compound  symmetry  case  functional  remark  result
As vacancy with added F near the Al2O3/As-terminated In0.5Ga0.5As(001) interface  -  in the In0.5Ga0.5As, 1.1 Å away from interface 1 with Al2O3, top (001) face, arsenic termination  HISS  one site in one model; a metastable level in HSE06; the same calculation in HSE06 missed its lab check  E(+1/0) − E_V, with E_V of In0.5Ga0.5As 0.54 eV
YAG (Y3Al5O12)  Ia-3d  Br on O's site  r²SCAN with HSE06 band edges  a charge may not be stable; an unsure finite-size correction; the carriers may be the host's own; the host's gap may be too narrow; this method missed its lab check  transition level ε(4+/5+) measured from the VBM 0.08 eV; transition level ε(4+/5+) measured down from the CBM 6.17 eV
rs-Zn0.67Mg0.33O with 12.5% Y and 6.25% charge-compensating vacancies on the cation sites  -  stress-free, Zn23Mg16Y6O48 SQS supercell, one configuration  HSE06 on r²SCAN+rVV10 geometries  this method missed its lab check  calculated E_gap (counting any defect levels) 3.76 eV
non-crystalline Ga-Zn oxide of metal composition Ga:Zn = 1:5  -  O atom (bonded to 1 Ga and 3 Zn at 1.82 to 2.12 Å), quenched sample no. 5, free of defects  r²SCAN  such values missed their lab check; a learned potential made the glass  ¹⁷O QCC (C_Q) -3.67 MHz; EFG tensor asymmetry 0.27